Calculated properties

r2SCAN (relaxing) gives a Σ13(510) grain boundary in Cu, second form, with C for its tight atom an average segregation energy per defect of -0.968 eV, a GB expansion e$_{GB}$ of 0.397 Å and an area-specific resistance of 0.4097 fΩ m².